First-principles data

r2SCAN+rVV10 run on Ru(0001), with a quarter layer of O in hcp hollows (2×2), band of the antisymmetric deformation of CH3 bonded to In (mixed with the antisymmetric deformation of CH3 bonded to Ru; 4 modes per cell) at the reacting site after the step InMe3 → InMe2* + Me*, 1.0 nm² cell (remark: the product may have lower forms) finished: contribution of the assigned motion to the band = 80 %